First-principles data

The band of the skeletal bend at Zr bonded to three Cl and two O (mixed with the torsion of OH bonded to Si; Hf-O stretch of OH bonded to Hf and Zr; one mode per cell) at the reacting site after the step Hf-O-H* + ZrCl4 → Hf-O-ZrCl3* + HCl (earlier: HfCl4 binds at O-H and loses Cl as HCl, then H2O replaces the grafted group's Cl with OH, releasing HCl (three times)) on Q³ α-cristobalite SiO2(101) surface (4.9 SiOH nm⁻²) (1.6 nm² cell) was studied in r2SCAN+rVV10 (remark: the product may have lower forms), where its share of the assigned vibration in the band equals 27 %.